First-principles data

According to RPBE//rev-vdW-DF2, OH(ads) on Mo(321) precovered with cyclopentadienyl (Cp) groups at 2.4 per nm² (simulation cell of 1.67 nm² in the surface plane) (remark: the same calculation in rev-vdW-DF2 missed its lab check on clean surfaces; the layer rearranges into a lower form than its reference; the clean surface's cell may differ in width) has a ΔE_ads relative to the clean surface (positive = weaker adsorption) of 0.28 eV.